Calculated properties

* Li2EuGeO4 (space group I-42m): DFT-r2SCAN formation energy -2.40 eV atom⁻¹
* monoclinic sodium copper tin selenide Na3CuSnSe4 (space group P2_1/c): r2SCAN+rVV10 density of states effective mass for electrons 0.25 m_e, effective density of states at the conduction band edge at room temperature 3.1e+18 cm^-3, energy distance from the lowest conduction band to the next 0.49 eV, hole effective mass mh* 2.8 m_e, density-of-states mass md* for holes 3.3 m_e, effective valence band density of states (300 K) 1.5e+20 cm^-3
* hexagonal UPtGa intermetallic (space group P-62m): DFT-r2SCAN theoretical electronic band gap 0.00 eV; vs experimental value: band gap 0 eV (ZrNiAl type, a metal, no gap)
* MgVAs2O7 (space group P21/c): r2SCAN+U effective electron mass in the b direction 7.2 m_e, electron effective mass along a direction 8° from [001] 12 m_e
* orthorhombic scandium palladium carbide Sc3PdC4 (space group Immm): DFT-r2SCAN Vzz(Pd) -1.32 ×10²¹ V/m², palladium electric field gradient (EFG) asymmetry parameter 0.95, magnitude of e²qQ/h at the Pd site 21.1 MHz, highest Pd NQR frequency 5.63 MHz, Vzz(C) -1.42 ×10²¹ V/m², carbon electric field gradient (EFG) asymmetry parameter 0.12
* monoclinic Mg8RhCu2 intermetallic (space group C2/m): DFT-r2SCAN Re(ε) at 633 nm -11, Im(ε) at 633 nm 17
* Ti3Pd2Al3 (space group Pmmm): DFT-r2SCAN Ti 3d PDOS per atom integrated over occupied states 2.9, band center ε_3d − EF of occupied Ti states -1.68 eV, Pd 4d PDOS per atom integrated over occupied states 9.2, band center ε_4d − EF of occupied Pd states -3.83 eV, Al 3p PDOS per atom integrated over occupied states 2.4, band center ε_3p − EF of occupied Al states -3.14 eV
* monoclinic mercury iodide HgI3 (space group C2): r2SCAN shifted to the HSE06 gap with spin–orbit coupling refractive index at 6° from [001] at a wavelength of 589 nm 2.40, RI at 589 nm (along b) 2.58, refractive index at 589 nm nearly normal to the bc plane 3.87